First-principles data

| Formula | System | Functional | Remark | TS energy relative to separated reactants [eV] | Transition-state energy relative to the adsorbed state [eV] |
|---|---|---|---|---|---|
| amorphous SiO2 film surface with an areal OH density of 4.1/nm² | reaction [C2H3O2]* + MoF6 → F* + [C2H3O2]MoF5 at a full inhibitor layer of acetic acid (bound by AcOH + OH* → C2H3O2* + H2O; 3.4 per nm²), 1.45 nm² cell | rev-vdW-DF2//r2SCAN+rVV10 | not checked against measurements; an unconfirmed saddle; one patch of a glass that a learned potential made; the slab has a lower form | 1.06 | 1.30 |